First-principles data

SCAN predicts that monoclinic Cs2SrSn2SeS3 (Cm) (remark: doubtful: it includes the strain energy of another functional's geometry) has a mixing enthalpy with respect to C2/m Cs2SrSn2Se4 and C2/m Cs2SrSn2S4 of 0.242 meV atom⁻¹.